DFT results

1. monoclinic Mo<sub>3</sub>Ta<sub>5</sub> [P2/m]: r2SCAN elastic constant C<sub>44</sub> 89.3 GPa, elastic constant C<sub>55</sub> 87.7 GPa, elastic constant C<sub>66</sub> 78.2 GPa, elastic constant C<sub>15</sub> -15.2 GPa, elastic constant C<sub>25</sub> 3.2 GPa, elastic constant C<sub>35</sub> 17.4 GPa